PET-MAD-S 1.6 (machine-learned potential) gives ordered Sn₀.₂Ge₀.₈Se₀.₄Te₀.₆ (No. 8) an energy of formation of -0.12 eV per atom.
DFT-r2SCAN gives In3GaAs4 (Amm2) an energy of formation of -0.39 eV per atom.
mBEEF predicts that Sn₂OF₂ (No. 12) (remark: doubtful: it includes the strain energy of another functional's geometry) has an energy of formation of -1.97 eV per atom.
DFT-r2SCAN gives the Ti-Cd-In compound Ti₁₀CdIn (No. 12) an energy of formation of -0.05 eV per atom.
DFT (LDA) predicts that Sc3InGaN5 (Imm2) (remark: doubtful: it includes the strain energy of another functional's geometry) has an energy of formation of -1.41 eV per atom.
DFT-r2SCAN gives Ta₄Nb₂C₃ (tantalum niobium carbide) (No. 157) an energy of formation of -0.70 eV per atom.
OFR2 gives the Ca-Cu-Zn compound CaCu₂Zn₂ (No. 139) an energy of formation of -0.15 eV per atom.
TM gives CaSr3S4 (Cmmm) (remark: doubtful: it includes the strain energy of another functional's geometry) an energy of formation of -2.28 eV per atom.
BEEF-vdW gives NbAu (P4/mmm) an energy of formation of -0.04 eV per atom.
PET-MAD-S 1.6 (machine-learned potential) gives CGe₂Pb₃Si₂ (No. 8) an energy of formation of 0.52 eV per atom.
GAM gives Ag5Zn (Pmmm) an energy of formation of -0.01 eV per atom.
PET-OMAD-S (machine-learned potential) gives the Ca-Ag-Au compound CaAg₄Au (No. 160) an energy of formation of -0.24 eV per atom.
SOGGA gives CaPdAuZn (R3m) an energy of formation of -0.50 eV per atom.
DFT-r2SCAN gives ordered WGe₀.₂₅Si₁.₇₅ (No. 25) an energy of formation of -0.25 eV per atom.
SCAN+rVV10 gives Ta3In (Cmmm) an energy of formation of 0.05 eV per atom.
AM05 predicts that Ca2IrPt3 (R-3m) has an energy of formation of -0.75 eV per atom.